DFT-r2SCAN run on BMo3P2Zr3 (P-62m, no. 189) finished: transport spin polarization (negative if minority spins dominate) = 0.0 %, minimum directional plasma frequency = 2.25 eV, largest plasma energy ħω_p along any direction = 3.07 eV, ρ0λ = 18.5 10⁻¹⁶ Ω m², (ρλ)_min (best transport axis) = 13.0 10⁻¹⁶ Ω m², resistivity scaling figure of merit ρ0 × λ (worst axis) = 23.5 10⁻¹⁶ Ω m²
r2SCAN+rVV10 run on MoTe2 (P21/m) finished: transport spin polarization (negative if minority spins dominate) = 0.0 %, rms Fermi velocity = 2.11 10⁵ m/s, minimum directional plasma frequency = 0.75 eV, ρ0λ = 119.3 10⁻¹⁶ Ω m², (ρλ)_min (best transport axis) = 103.0 10⁻¹⁶ Ω m², resistivity scaling figure of merit ρ0 × λ (worst axis) = 172.0 10⁻¹⁶ Ω m²
DFT-r2SCAN run on Bi3CsTeZr3 (R-3m, no. 166) finished: transport spin polarization (negative if minority spins dominate) = 0.0 %, minimum directional plasma frequency = 0.23 eV, largest plasma energy ħω_p along any direction = 2.30 eV, ρ0λ = 51.4 10⁻¹⁶ Ω m², (ρλ)_min (best transport axis) = 34.6 10⁻¹⁶ Ω m², rms Fermi velocity = 3.24 10⁵ m/s
DFT-r2SCAN run on ZrNbTlC (P-6m2) finished: transport spin polarization (negative if minority spins dominate) = 0.0 %
DFT-r2SCAN run on Be2CuRu (P4/mmm, no. 123) finished: transport spin polarization (negative if minority spins dominate) = 0.0 %
r2SCAN+rVV10 run on LuSbSc (P4/nmm, no. 129) finished: transport spin polarization (negative if minority spins dominate) = 3 %, rms Fermi velocity = 4.16 10⁵ m/s, minimum directional plasma frequency = 1.79 eV, ρ0λ = 21.2 10⁻¹⁶ Ω m², (ρλ)_min (best transport axis) = 16.1 10⁻¹⁶ Ω m², resistivity scaling figure of merit ρ0 × λ (worst axis) = 59.7 10⁻¹⁶ Ω m²
DFT-r2SCAN run on CoMoP (Pnma, no. 62) finished: transport spin polarization (negative if minority spins dominate) = 28 %, minimum directional plasma frequency = 1.54 eV, largest plasma energy ħω_p along any direction = 2.71 eV, ρ0λ = 26.2 10⁻¹⁶ Ω m², (ρλ)_min (best transport axis) = 17.7 10⁻¹⁶ Ω m², resistivity scaling figure of merit ρ0 × λ (worst axis) = 50.6 10⁻¹⁶ Ω m²
DFT-r2SCAN run on Li6GeSi (Imma) finished: transport spin polarization (negative if minority spins dominate) = 0.0 %, ratio of the highest to the intermediate plasma energy ħω_p = 1.2
DFT-r2SCAN run on Al4C6Zr3 (R-3m, no. 166) finished: transport spin polarization (negative if minority spins dominate) = 0.0 %, minimum directional plasma frequency = 0.85 eV, largest plasma energy ħω_p along any direction = 3.07 eV, ρ0λ = 38.2 10⁻¹⁶ Ω m², (ρλ)_min (best transport axis) = 26.8 10⁻¹⁶ Ω m², resistivity scaling figure of merit ρ0 × λ (worst axis) = 252.6 10⁻¹⁶ Ω m²
DFT-r2SCAN run on As2CoMn (P-3m1, no. 164) finished: transport spin polarization (negative if minority spins dominate) = 65 %, minimum directional plasma frequency = 4.26 eV, largest plasma energy ħω_p along any direction = 5.09 eV, ρ0λ = 14.6 10⁻¹⁶ Ω m², (ρλ)_min (best transport axis) = 13.2 10⁻¹⁶ Ω m², resistivity scaling figure of merit ρ0 × λ (worst axis) = 18.5 10⁻¹⁶ Ω m²
DFT-r2SCAN run on Cu4SSe3 (P-43m, no. 215) finished: transport spin polarization (negative if minority spins dominate) = 0.0 %
DFT-r2SCAN run on Ga5GeMoRe (Cmmm, no. 65) finished: transport spin polarization (negative if minority spins dominate) = 0.0 %
r2SCAN+rVV10 run on Zr5FeSn2 (I4/mcm) finished: transport spin polarization (negative if minority spins dominate) = -23 %, rms Fermi velocity = 2.73 10⁵ m/s, minimum directional plasma frequency = 1.63 eV, ρ0λ = 22.8 10⁻¹⁶ Ω m², (ρλ)_min (best transport axis) = 11.4 10⁻¹⁶ Ω m², resistivity scaling figure of merit ρ0 × λ (worst axis) = 45.5 10⁻¹⁶ Ω m²
DFT-r2SCAN run on La4Pt2Au (Fdd2) finished: transport spin polarization (negative if minority spins dominate) = 0.0 %, minimum directional plasma frequency = 1.44 eV, largest plasma energy ħω_p along any direction = 1.87 eV, ρ0λ = 31.0 10⁻¹⁶ Ω m², (ρλ)_min (best transport axis) = 24.9 10⁻¹⁶ Ω m², resistivity scaling figure of merit ρ0 × λ (worst axis) = 38.5 10⁻¹⁶ Ω m²
DFT-PBE run on As2CaNb2P (P-3m1, no. 164) finished: transport spin polarization (negative if minority spins dominate) = 0.0 %
DFT-r2SCAN run on Mo6NaS8 (P-3, no. 147) finished: transport spin polarization (negative if minority spins dominate) = -25 %, minimum directional plasma frequency = 0.92 eV, largest plasma energy ħω_p along any direction = 2.68 eV, ρ0λ = 32.9 10⁻¹⁶ Ω m², (ρλ)_min (best transport axis) = 14.3 10⁻¹⁶ Ω m², resistivity scaling figure of merit ρ0 × λ (worst axis) = 94.1 10⁻¹⁶ Ω m²
DFT-r2SCAN run on Ga7Rb (R-3m, no. 166) finished: transport spin polarization (negative if minority spins dominate) = 0.0 %, minimum directional plasma frequency = 0.83 eV, largest plasma energy ħω_p along any direction = 3.01 eV, ρ0λ = 50.2 10⁻¹⁶ Ω m², (ρλ)_min (best transport axis) = 35.9 10⁻¹⁶ Ω m², resistivity scaling figure of merit ρ0 × λ (worst axis) = 247.2 10⁻¹⁶ Ω m²
DFT-PBE run on Cu4Ru4Ti7 (I4/mmm, no. 139) finished: transport spin polarization (negative if minority spins dominate) = 0.0 %, ratio of the second-smallest to the smallest plasma frequency = 3.6
r2SCAN+rVV10 run on C2Lu4PbSb (P63/mmc, no. 194) finished: transport spin polarization (negative if minority spins dominate) = 0.0 %, rms Fermi velocity = 8.47 10⁵ m/s, minimum directional plasma frequency = 0.25 eV, ρ0λ = 23.5 10⁻¹⁶ Ω m², (ρλ)_min (best transport axis) = 15.7 10⁻¹⁶ Ω m², largest plasma energy ħω_p along any direction = 5.50 eV
DFT-r2SCAN run on Si3Th5 (P63/mcm, no. 193) finished: transport spin polarization (negative if minority spins dominate) = 0.0 %, minimum directional plasma frequency = 2.45 eV, largest plasma energy ħω_p along any direction = 3.45 eV, ρ0λ = 25.8 10⁻¹⁶ Ω m², (ρλ)_min (best transport axis) = 18.1 10⁻¹⁶ Ω m², resistivity scaling figure of merit ρ0 × λ (worst axis) = 32.9 10⁻¹⁶ Ω m²
DFT-r2SCAN run on Zr3Mo3SiP2 (P-62m) finished: transport spin polarization (negative if minority spins dominate) = 0.0 %, minimum directional plasma frequency = 2.02 eV, largest plasma energy ħω_p along any direction = 3.32 eV, ρ0λ = 21.8 10⁻¹⁶ Ω m², (ρλ)_min (best transport axis) = 12.6 10⁻¹⁶ Ω m², resistivity scaling figure of merit ρ0 × λ (worst axis) = 34.2 10⁻¹⁶ Ω m²
DFT-r2SCAN run on GaLi2Pt (F-43m, no. 216) finished: transport spin polarization (negative if minority spins dominate) = 0.0 %, minimum directional plasma frequency = 7.58 eV, largest plasma energy ħω_p along any direction = 7.58 eV, ρ0λ = 8.6 10⁻¹⁶ Ω m², (ρλ)_min (best transport axis) = 8.6 10⁻¹⁶ Ω m², resistivity scaling figure of merit ρ0 × λ (worst axis) = 8.6 10⁻¹⁶ Ω m²
r2SCAN+rVV10 run on LuTe5 (P4/nmm, no. 129) finished: transport spin polarization (negative if minority spins dominate) = 0.0 %, rms Fermi velocity = 12.57 10⁵ m/s, minimum directional plasma frequency = 0.53 eV, ρ0λ = 14.5 10⁻¹⁶ Ω m², (ρλ)_min (best transport axis) = 9.7 10⁻¹⁶ Ω m², largest plasma energy ħω_p along any direction = 8.50 eV
DFT-PBE run on In5Th3 (Cmcm, no. 63) finished: transport spin polarization (negative if minority spins dominate) = 0.0 %